Simulation summary

Q: What does r2SCAN give for the S_Al substitutional defect in the Σ11(113)[1-10] STGB of AuCu3-type Al<sub>3</sub>Sc (solute at the most compressed Al site of the GB, 1 atom per 1.11 nm²) (remark: not checked against measurements)?
A: The segregation energy from substitutional solution in the Al<sub>3</sub>Sc bulk (negative when the solute is bound) is -0.45 eV.

Q: What does RPBE give for Cu substituting for Al at the coincidence interface of Al<sub>3</sub>Sc(111) with Ta-terminated WC-type TaN(0001) (one solute per 0.87 nm² of interface, lattice-matched at 1:4 surface cells with a 0° twist, mismatch strain of -1.6% and -1.6% taken up by TaN) (remark: not checked against measurements; an idealized interface, with no sites tried inside the TaN)?
A: The segregation energy at the most stable site, relative to a substitutional site in bulk Al<sub>3</sub>Sc (negative = favorable segregation) is 0.29 eV.

Q: What does r2SCAN give for substitutional P on Sc sites at the Al<sub>3</sub>Sc(111)/O-terminated α-quartz SiO<sub>2</sub>(0001) coincidence interface (solute at the most compressed of the Sc sites, 0.87 nm² of interface per solute, matching 3:4 surface unit cells, rotated 30°, SiO<sub>2</sub> at 1.7% and 1.7% strain) (remark: not checked against measurements; an idealized interface, with no sites tried inside the SiO2; the partner has distorted; a lower structure may exist; the solute relaxes over 1 Å off that site)?
A: The segregation energy from substitutional solution in the Al<sub>3</sub>Sc bulk (negative when the solute is bound) is -3.16 eV.

Q: What does PBEsol give for Al-site Sc at the commensurate Al<sub>3</sub>Sc(111)/TiN(111) heterointerface, N-terminated on the TiN side (interface supercell with 1:4 surface cells, twist 0°, TiN strain components -3.4% and -3.4%, 1 antisite atom per 0.87 nm²) (remark: not checked against measurements; an idealized interface, with no sites tried inside the TiN)?
A: The segregation energy at the most stable site, relative to a substitutional site in bulk Al<sub>3</sub>Sc (negative = favorable segregation) is -1.67 eV.

Task: estimate the r2SCAN result for Al substituting for Sc at the coincidence interface of Al3Sc(111) with Si-terminated 3C-SiC(111) (substituting on the most compressed Sc site, one antisite atom per 1.16 nm², matched at 4:13 surface cells, rotated by 13.9°, SiC strained by 4.1% and 4.1%) (remark: not checked against measurements; an idealized interface, with no sites tried inside the SiC).
Answer: segregation energy from substitutional solution in the Al<sub>3</sub>Sc bulk (negative when the solute is bound) -1.34 eV